Simulation summary

When a defect pair of a La-for-Ca substitution and a Ca monovacancy in alpha-calcium fluoride (charge -1, atom: Ca with 8 F at 2.25 to 2.41 Å, 3.8 Å from the defect) is calculated with HSE06 ΔSCF on r2SCAN geometries (remark: such values missed their lab check, which had only other elements), the ΔEB(Ca 2p) relative to the perfect crystal is -0.69 eV.
We ran HSE06 ΔSCF on r2SCAN geometries on a defect pair of a Ca-for-Al substitution and a S-for-N substitution in wurtzite aluminum nitride (space group P63mc) (charge 0, atom: Ca with 4 N at 2.17 to 2.52 Å and 1 S at 2.47 Å, part of the defect) (remark: such values missed their lab check, which had only other elements) and found that its Ca 2p BE shift referenced to the calcium-on-aluminum defect with charge -1 is 0.25 eV.